DFT results

Calculations on Hf$_{2}$OS$_{3}$ (space group P2$_{1}$, #4) with HSE06@PBE yield a calculated smallest direct gap of 2.592 eV.
Calculations on beta-N$_{4}$Si$_{3}$ (uniaxial strain ε = +4.5% along [11$\bar{2}$0]) with HSE yield a calculated band gap of 5.61 eV. As measured, unstrained N4Si3 (amorphous) has a band gap of 5.0 eV (approximate value).
With GGA-PBE, we obtain for AuInO3 (space group C2/c) (-3% biaxial strain in the (010) plane) an energy relative to the unstrained cell of 16.46 meV/atom and a mean in-plane stress, positive in tension of -6.095 GPa.
Calculations on Pb$_{6}$S$_{5}$Se (space group C2/m, #12) with GLLB-SC (remark: doubtful) yield a mean electron mass of 0.19 electron masses.
With GGA-PBEsol, we obtain for Si-II (+2% biaxial strain in (001), no Poisson relaxation) a calculated band gap of 0.00 eV. As measured, unstrained Si (diamond, Fd-3m) has a band gap of 1.17 eV.
Calculations on AuInSe2 (space group P3m1) with GGA-PBE yield a density of states within about 0.2 eV of the Fermi level of 0.191 states/eV per atom.
With PET-MAD-S 1.6 (machine-learned potential), we obtain for Ba2Sn2N3F3 (space group Cm) (remark: without LO-TO splitting) a top optical phonon of 715 cm⁻¹.
With HSE06@PBE, we obtain for a sheet of MoSe2 (+0.5% biaxial strain in its plane) a calculated band gap of 1.87 eV.